Crystal & Space group & Case & Functional & Substitutional energy [eV] \\
\hline
CaPb4S5 & I4/m & Al substituting for Pb, 1 in 12 & r2SCAN & 0.45 \\
Pb4Cd3SeTe6 & P-1 & Ga(Cd) (site 2 of 2), 1 of 6 replaced & PBEsol & 0.38 \\